Simulation summary

TiWC₂ (No. 194) (spin-orbit: if heavy) was studied in the bands' velocities (r2SCAN, with PBEsol's spin-orbit correction), where its plasma energy in r2SCAN equals 1.95 eV.
Sc2TcAu (P4/mmm) (spin-orbit: if heavy) was studied in the bands' velocities (r2SCAN, with PBEsol's spin-orbit correction), where its plasma energy in r2SCAN equals 4.07 eV.
LaTh₄GaAs₄ (No. 87) (spin-orbit: if heavy) was studied in the bands' velocities (r2SCAN, with PBEsol's spin-orbit correction), where its plasma energy in r2SCAN equals 3.09 eV.
Within r²SCAN, Ni₂Be₂P (No. 156) is found to have a plasma energy in r2SCAN of 4.72 eV, a resistivity at 300 K of a square wire 8 nm wide in r2SCAN of 21.7 μΩ cm, a phonon-limited resistivity at 77 K by Ziman's formula in r2SCAN of 1.61 μΩ cm, a Drude lifetime of the electrons at 300 K in r2SCAN of 14.8 fs, a rise of the phonon-limited resistivity with temperature at 300 K of 0.409 % per K and a ratio of the highest to the lowest resistivity by direction in r2SCAN of 2.77.
Within r²SCAN, Rb2KAg9Au6 (Cmmm) is found to have a plasma energy in r2SCAN of 4.63 eV, a resistivity at 300 K of a square wire 8 nm wide in r2SCAN of 27.5 μΩ cm, a phonon-limited resistivity at 77 K by Ziman's formula in r2SCAN of 3.35 μΩ cm, a Drude lifetime of the electrons at 300 K in r2SCAN of 15.4 fs, a rise of the phonon-limited resistivity with temperature at 300 K in r2SCAN of 0.340 % per K and a ratio of the highest to the lowest resistivity by direction of 1.98.
Within r²SCAN, Cu₂InSeS₂ (No. 9) is found to have a plasma energy in r2SCAN of 2.64 eV, a resistivity at 300 K of a square wire 8 nm wide in r2SCAN of 52.9 μΩ cm, a phonon-limited resistivity at 77 K by Ziman's formula in r2SCAN of 6.24 μΩ cm, a Drude lifetime of the electrons at 300 K in r2SCAN of 19.1 fs, a rise of the phonon-limited resistivity with temperature at 300 K of 0.365 % per K and a ratio of the highest to the lowest resistivity by direction in r2SCAN of 1.66.
Within the bands' velocities (r2SCAN, with PBEsol's spin-orbit correction), LaTh₂H₆ (No. 139) (spin-orbit: if heavy) is found to have a plasma energy in r2SCAN of 3.25 eV.
Tb₂MgGe₂ (No. 127) was studied in r²SCAN, where its plasma energy in r2SCAN equals 2.68 eV, its resistivity at 300 K of a square wire 8 nm wide in r2SCAN equals 44.5 μΩ cm, its phonon-limited resistivity at 77 K by Ziman's formula in r2SCAN equals 6.26 μΩ cm, its Drude lifetime of the electrons at 300 K in r2SCAN equals 17.6 fs, its rise of the phonon-limited resistivity with temperature at 300 K equals 0.359 % per K and its ratio of the highest to the lowest resistivity by direction in r2SCAN equals 1.70.